First-principles data

## triclinic CdPbS$_{2}$ in P1, neutral missing Pb atom (site 3 of 3), 24-atom simulation cell
HSE06 results
calculated largest spacing between adjacent energy levels near the Fermi level: 1.544 eV
calculated HOMO-LUMO energy gap ΔE$_{HL}$: 0.000 eV

## tetragonal AlRh$_{5}$ in P4/mmm
r2SCAN results
volume: 13.6 A^3/atom